The (110) surface plane of CoPt3 (#123) (slab thickness = 7.7 Å) was studied in PET-OMat-S (machine-learned potential), where its γ_surf equals 2.07 J/m2.
The (11-20) surface plane of NiAg2Al5 (#160) (slab thickness = 4.3 Å) was studied in HSE12 (remark: doubtful: it includes the strain energy of another functional's geometry), where its γ_surf equals 0.91 J/m2.
The (11-20) surface of Cd4ZnSSe4 (R3m) (8.4 Å film) was studied in Stillinger-Weber (force field), where its γ_surf equals 0.82 J/m2.
The (110) surface plane of AuCu3 (#47) (slab thickness = 8.6 Å) was studied in HSE06 hybrid DFT (remark: doubtful: it includes the strain energy of another functional's geometry), where its γ_surf equals 1.13 J/m2.
The (100) surface plane of SrRhGa3 (#107) (slab thickness = 6.5 Å) was studied in HSE06 hybrid DFT (remark: doubtful: it includes the strain energy of another functional's geometry), where its γ_surf equals 0.94 J/m2.
Within DFT (PBEsol), the (100) surface plane of Rb2AgCl7 (#12) (slab thickness = 10.0 Å) is found to have a γ_surf of 0.15 J/m2.
The (10-10) surface plane of Hf2ZrC2N (#164) (slab thickness = 5.6 Å) was studied in HSE06 hybrid DFT (remark: doubtful: it includes the strain energy of another functional's geometry), where its γ_surf equals 4.05 J/m2.
The (110) surface of Mg3Au2In (Pmc21) (7.9 Å film) was studied in TM (remark: doubtful: it includes the strain energy of another functional's geometry), where its γ_surf equals 1.22 J/m2.